{"formula": "cubic zinc-blende GaN with 12.5% of the cations substituted by Li and 25% by Ti", "case": "stress-free, one quasi-random Ga30Ti12Li6N48 cell", "xc": "r²SCAN+rVV10", "effective CN of Ga": 3.9, "mean bond distance of Ga to its bonded neighbours [Å]": 1.944, "effective CN of Li": 3.7, "mean bond distance of Li to its bonded neighbours [Å]": 2.025, "effective CN of Ti": 3.9, "mean bond distance of Ti to its bonded neighbours [Å]": 1.918}
{"formula": "layered hexagonal (held flat) GaN with Zn on 16.7% of the cation sites and Zr on 16.7% of the cation sites", "case": "clamped to the wurtzite phase's (0001) plane at +2% biaxial strain, one quasi-random Ga32Zn8Zr8N48 cell", "xc": "r²SCAN+rVV10", "effective CN of Ga": 3.3, "mean bond distance of Ga to its bonded neighbours [Å]": 1.913, "effective CN of Zn": 3.2, "mean bond distance of Zn to its bonded neighbours [Å]": 1.977, "effective CN of Zr": 4.2, "mean bond distance of Zr to its bonded neighbours [Å]": 2.076}